Simulation summary

compound	space group	system	functional	remark	ionization potential (IP) [eV]
InGaSeTe	-	sheet	HSE	doubtful	5.41
beta-OsP4	P-1	(001) surface, 18.7 Å film	GGA-PBEsol	-	5.18
yttrium copper phosphide (YCu$_3$P$_2$)	P$\bar{3}$m1, No. 164	(11$\bar{2}$0) slab, 3.9 Å film	r²SCAN	-	4.41
bismuth selenide bromide	-	2D sheet	rev-vdW-DF2	doubtful	6.36